Calculated properties

According to GGA-PBEsol, CoRh2Ni (I-4m2) has a volume of 12.0 Å³/atom. According to PET-OMat-S+D3(BJ) (machine-learned potential), SnCs₂Br₄I₂ (I4/mmm) has a volume of 39.0 Å³/atom. At the MACE-MPA-0+D3(BJ) (machine-learned potential) level, Zn₃Mg₂STe₄ (R3m) (+1.5% isotropic strain within the (112̄0) plane) shows a volume of 28.8 Å³/atom. At the DFT-LDA level, BeHgS2 (P-4m2) (-0.75% uniaxial strain along [001]) shows a volume of 18.6 Å³/atom. According to GGA-PBEsol, Sn2Si2Ge (R3m) (-0.8% uniaxial strain along [0001]) has a volume of 25.9 Å³/atom. At the optB86b-vdW level, AlCu₂Si₂ (P3̄m1) shows a volume of 14.9 Å³/atom. At the N12 level, SiN₂ (Pa3̄) (-1% [111] uniaxial strain) shows a volume of 7.0 Å³/atom. According to GGA-PBEsol, Al₂NP (R3m) has a volume of 15.0 Å³/atom.